r2SCAN0 gives germanium substituting for tin in rhombohedral PbSnSSe (R-3m, rhombohedral) (on 1 of 8 sublattice sites) (remark: doubtful: the cells may differ in a second way, such as a distortion that only some of them made, so their differences needn't come from the stated change) a computed largest energy gap near the Fermi level of 1.256 eV and a computed energy of the lowest unoccupied state relative to the highest occupied state of 1.256 eV.
HISS+SOC gives orthorhombic Rh2B (Pnma, orthorhombic) a computed band-gap energy of 0.00 eV.
LDA predicts that monoclinic In2Ga4SeS5 (Cm, monoclinic) has a computed band-gap energy of 0.95 eV.
r2SCAN+D3(BJ) gives yttrium substituting for zirconium in orthorhombic ZrGeSSe3 (Cmc2_1, orthorhombic) (on 1 of 6 sublattice sites) a substitution energy E_sub of 0.05 eV.
HSE03 gives Zr2Ti3NbN6 (Pmm2) an electronic DOS in a window of about ±0.4 eV centered on the Fermi energy of 0.360 states/eV per atom.
r2SCAN+SOC gives neutral antisite indium on the platinum sublattice (next to 4 In and 8 Pt) in tetragonal WPt6In (P4/mmm, tetragonal) (simulation box of 32 atoms) an electronic DOS in a window of about ±0.4 eV centered on the Fermi energy of 0.623 states/eV per atom.
r2SCAN predicts that antimony substituting for selenium (site 5 of 6) in a sheet of ordered PtS0.5Se1.5 (5.56% Sb doping) has a separation of the outermost nuclei along the surface normal of 2.964 Å, an average distance from the dopant site to its 3 nearest neighbors of 2.641 Å and a per-atom area change ΔA/A0 of 0.403 %.
rMS-RPBEl gives tetragonal YPd5Si (P4/mmm, tetragonal) an electronic DOS in a window of about ±0.4 eV centered on the Fermi energy of 0.178 states/eV per atom.
OFR2 gives a neutral missing palladium atom (next to 8 Pd and 4 Sc) in tetragonal LaScPd6 (P4/mmm, tetragonal) (32 atoms per supercell, pure elements as reference) (remark: doubtful: it includes the strain energy of another functional's geometry) a formation enthalpy of 1.95 eV.
r2SCAN gives Y2Pt3PdGa2 (P3m1) a lattice parameter a of 4.350 Å and a c of 9.107 Å.
HSEsol predicts that the (100) face of orthorhombic KCuO2 (Cmcm, orthorhombic) (film 8.9 angstroms in thickness) has a computed band-gap energy of 2.44 eV.
r2SCAN+SOC predicts that the (100) surface of LaRu2Si2N (I4/mmm) (6.1 Å film) has a work function of 4.22 eV.
AM05 predicts that tetragonal RuCu3Zn4 (P4/mmm, tetragonal) has an electronic DOS in a window of about ±0.4 eV centered on the Fermi energy of 0.370 states/eV per atom.
r2SCAN+rVV10 predicts that hexagonal Ca3NiIn3Ge2 (P-62m, hexagonal) has a computed band-gap energy of 0.00 eV.
HSE06 predicts that Bi substituting for Te (next to 2 Cd and 2 Zn) in CdZn3Se2Te2 (Amm2) (1 in 8) has a substitution energy E_sub of 2.18 eV.
r2SCAN predicts that neutral antisite tellurium on the mercury sublattice (next to 4 S) in orthorhombic ordered Cd0.6Hg0.4S0.8Te0.2 (Imm2, orthorhombic) (30 atoms per supercell, pure elements as reference) has a formation enthalpy of 2.24 eV.